First-principles data

slab model of the orthorhombic Pca21 Hf<sub>0.5</sub>Zr<sub>0.5</sub>O<sub>2</sub> (001) surface (free-standing, 6 cation layers), polar axis c, Hf and Zr in alternate planes, with 2 × (O added as a peroxide) on each face per 26 Å² cell, faces named by its polarization as cut by r2SCAN on r2SCAN+rVV10 geometries (remark: not checked against measurements) → energy of the crystal that it was cut from relative to the bulk monoclinic (P21/c) phase 55.3 meV per cation
slab model of the orthorhombic Pca21 ZrO<sub>2</sub> (111) surface (free-standing, 3 cation layers), polar axis along c, 4 O per surface replaced by 2 F each, per 46 Å² cell by one-shot HSE06 on r2SCAN+rVV10 orbitals and geometries (remark: not checked against measurements) → energy of the crystal that it was cut from relative to the bulk monoclinic (P21/c) phase 62.4 meV per cation
slab model of the orthorhombic Pca21 HfO<sub>2</sub> (111) surface (free-standing, 2 cation layers), pristine surfaces, polar along [001], lateral lattice parameters relaxed, initial cell areas, faces identified by the initial polarization by LDA on r2SCAN+rVV10 geometries (remark: not checked against measurements) → energy of the crystal that it was cut from relative to the bulk monoclinic (P21/c) phase 48.6 meV per cation